[HSE06] silver atom replacing molybdenum in a free-standing 2H-MoS₂ monolayer (remark: a lower bound, as the guest's own compounds aren't counted; not checked against measurements): formation energy when neutral (Mo-rich, with Ag from fcc Ag) = 7.56 eV, formation energy when neutral (S-rich, with Ag from fcc Ag) = 4.64 eV